Task: estimate the harmonic transition-state theory on rev-vdW-DF2 result for Mo(CH3)Br3(ads) → MoBr3(ads) + CH3(ads) on Mo(110) (remark: this method missed its lab check on barriers; the path may rise further; only an estimate, as no saddle converged; a reactant or product has no intact minimum; further bonds break past the saddle).
Answer: log10 k_fwd (s⁻¹) at 200 °C 11.9, log10 k_fwd (s⁻¹) at 300 °C 12.0 and log10 k_fwd (s⁻¹) at 400 °C 12.0

Task: estimate the harmonic transition-state theory on r2SCAN+rVV10//rev-vdW-DF2 result for the elementary step NH3* → NH2* + H* on O-covered Ru(10-15) with 8.9 preadsorbed O atoms per nm² (1.35 nm² cell) (remark: the same calculation in rev-vdW-DF2 missed its lab check on clean surfaces' barriers; the layer rearranges into a higher form than its reference, and a lower one may exist; the barrier may be too high, as the path starts above the reactants' lowest state; the search may have missed a lower arrangement of the layer).
Answer: log10 k_fwd (s⁻¹) at 200 °C -6.5, log10 k_fwd (s⁻¹) at 300 °C -3.1, log10 k_fwd (s⁻¹) at 400 °C -0.7 and log10 of the reverse rate constant in s⁻¹ at 300 °C, per site at unit coverages 3.0